## gaseous SrF2⁺, doublet, cation of: strontium difluoride
ωB97X-D3(BJ) results
Hirshfeld charge on Sr: 1.37 e
Hirshfeld charge on each F atom: -0.19 e
unpaired spin population on strontium from Hirshfeld analysis: -0.01
integrated spin density on each F atom (Hirshfeld partitioning): 0.50

## gaseous SrS⁻, doublet, anion of: strontium monosulfide
ωB97X-D3(BJ) results
Hirshfeld charge on Sr: -0.04 e
Hirshfeld charge on S: -0.96 e
unpaired spin population on strontium from Hirshfeld analysis: 0.94
unpaired spin population on sulfur from Hirshfeld analysis: 0.06

## gaseous Sr(OH)⁻, singlet, anion of: hydroxostrontium
ωB97X-D3(BJ) results
Hirshfeld charge on Sr: -0.49 e
Hirshfeld charge on the hydroxyl group: -0.51 e

## gaseous Sr(C5Me5)2⁺, doublet, cation of: bis(pentamethylcyclopentadienyl)strontium
ωB97X-D3(BJ) results
Hirshfeld charge on Sr: 0.70 e
least positive Hirshfeld charge on one pentamethylcyclopentadienyl ligand: -0.17 e
most positive Hirshfeld charge on one pentamethylcyclopentadienyl ligand: 0.48 e
unpaired spin population on strontium from Hirshfeld analysis: 0.05
lowest Hirshfeld spin population on one pentamethylcyclopentadienyl ligand: 0.00
highest Hirshfeld spin population on one pentamethylcyclopentadienyl ligand: 0.95

## gaseous SrS, name: strontium monosulfide
ωB97X-D3(BJ) results
Hirshfeld charge on Sr: 0.79 e
Hirshfeld charge on S: -0.79 e